* trirutile O₆Ta₂V, substitutional Ge on the O site (site 1 of 2), 1/24 substitution: HSE06 (remark: not the ground state) calculated widest DOS gap near the Fermi level EF 0.972 eV, calculated highest occupied to lowest unoccupied eigenvalue gap 0.972 eV, total magnetization of the cell 12 Bohr magnetons, largest atomic spin magnetic moment 2.361 Bohr magnetons
* Na₃GaF₆ (sodium hexafluorogallate) (space group R3̄): DD-RSH-CAM calculated widest DOS gap near the Fermi level EF 13.68 eV, calculated highest occupied to lowest unoccupied eigenvalue gap 13.68 eV
* Ni₃Rb₂S₄ (space group Fmmm), neutral S vacancy, supercell of 36 atoms: GW (G₀W₀@PBEsol) calculated widest DOS gap near the Fermi level EF 1.489 eV, calculated highest occupied to lowest unoccupied eigenvalue gap 1.489 eV
* Br₆Cs₂FeNa (space group I4/mmm): r2SCAN (remark: not the ground state) calculated widest DOS gap near the Fermi level EF 1.193 eV, calculated highest occupied to lowest unoccupied eigenvalue gap 1.193 eV
* rhombohedral BiFeO3 (space group R3c): vdW-DF-cx calculated widest DOS gap near the Fermi level EF 0.894 eV, calculated highest occupied to lowest unoccupied eigenvalue gap 0.894 eV
* CdS₃SeZn₃ (space group P3m1), neutral Zn vacancy (next to 4 S), supercell of 32 atoms: LDA calculated widest DOS gap near the Fermi level EF 1.429 eV, calculated highest occupied to lowest unoccupied eigenvalue gap 0.000 eV
* HgZn2SeTe2 (space group Cm): HSE06 calculated widest DOS gap near the Fermi level EF 0.764 eV, calculated highest occupied to lowest unoccupied eigenvalue gap 0.764 eV
* Al₄As₅In₃P₂ (space group Cm): r2SCAN+D4 calculated widest DOS gap near the Fermi level EF 1.637 eV, calculated highest occupied to lowest unoccupied eigenvalue gap 1.637 eV
* AgInSnTe4 (space group I-4), Cl substituting for Te, 1 in 20: HSE06 (remark: doubtful: a missing or small moment may come from starting with too little spin, or none) calculated widest DOS gap near the Fermi level EF 0.814 eV, calculated highest occupied to lowest unoccupied eigenvalue gap 0.000 eV
* Rb₂MnCl₄ (rubidium tetrachloromanganate(II)) (space group I4/mmm), substitutional I on the Cl site (next to 1 Mn), 1/16 substitution: RS-DDH calculated widest DOS gap near the Fermi level EF 6.213 eV, calculated highest occupied to lowest unoccupied eigenvalue gap 6.213 eV, total magnetization of the cell 0.000 Bohr magnetons, largest atomic spin magnetic moment 4.611 Bohr magnetons
* Si₅Sn₃ (space group Pm): r2SCAN calculated widest DOS gap near the Fermi level EF 0.436 eV, calculated highest occupied to lowest unoccupied eigenvalue gap 0.436 eV
* Cl₂NbSe₂ (space group P1̄): TPSSh calculated widest DOS gap near the Fermi level EF 1.745 eV, calculated highest occupied to lowest unoccupied eigenvalue gap 1.745 eV